[HISS] MoCu (space group P4/mmm), (110) surface, 9.1 Å film (remark: doubtful: it includes the strain energy of another functional's geometry): surface energy = 2.49 J/m2
[r²SCAN] TaNb₉(1 0 1) surface (space group No. 123), 6.4 Å film: mean distance to the nearest neighbour = 2.723 Å, distance between the film's outermost nuclei = 5.396 Å, shortest distance between two atoms = 2.684 Å
[PBEsol] BaCa₄Se₅ (space group No. 12): volume = 27.2 Å³/atom
[rigid-ion Morse (force field)] SrCaTi₂O₆(1 0 0) surface (space group No. 121), 8.1 Å film: surface energy = 1.56 J/m2
[r2SCAN+SOC] PtPd9Au2 (space group P4/mmm), neutral Pd vacancy (site 3 of 4), 24-atom cell, from the pure elements (remark: doubtful: it includes the strain energy of another functional's geometry): formation energy = 1.09 eV
[HISS] RbKSe₅(0 1 0) surface (space group No. 8), 12.6 Å film (remark: doubtful: the cells may differ in a second way, such as a distortion that only some of them made, so their differences needn't come from the stated change): ionization energy = 4.85 eV
[r²SCAN] NaBiZr₂O₆ (space group No. 146), Pb dopant on a Bi site, 1 in 4: net spin moment of the cell = 1 μB, largest spin moment on one atom = 0.179 μB
[HSE12] Hf₃RhCu₂(1 0 1) surface (space group No. 123), 9.2 Å film (remark: doubtful: it includes the strain energy of another functional's geometry): surface energy = 1.93 J/m2
[MS-B86bl] Rh4Co (space group I4/mmm): net magnetic moment = 0.49 μB/atom
[HISS] Ru₂PtCuAl₂ (space group No. 65), neutral vacancy on the Al sublattice, 24-atom cell: density of states within about 0.4 eV of the Fermi level = 0.484 states/eV per atom
[PET-OMat-S (machine-learned potential)] ZnSnPSb (space group No. 9): bulk modulus = 49 GPa
[PBEsol] PtAg, thin film exposing the (101̄1) face, about 9 Å thick ({20-21} on the underlying hexagonal axes), with Cu for the outermost Ag: mean distance to the nearest neighbour = 2.634 Å, height between the outermost atoms = 8.600 Å, distance from a replaced site to the nearest atom of the rest of the film = 2.515 Å